Simulation summary

We ran r2SCAN on r2SCAN+rVV10 geometries on a free-standing (001) film of 6 cation layers cut from α-PbO2-type (Pbcn) TiO2 (indexed on a 4.5 × 5.5 × 4.9 Å cell, 2×1 cell, with 2 HF taken up on each face per 50 Å² cell) (remark: not checked against measurements; these methods wrongly put other TiO2 phases below rutile) and found that its formation energy from bulk rutile (P42/mnm) and free HF molecules at 0 K is 8.2 meV per cation and its total energy of the uncleaved crystal relative to that of bulk rutile (space group P42/mnm) is -19.5 meV per cation.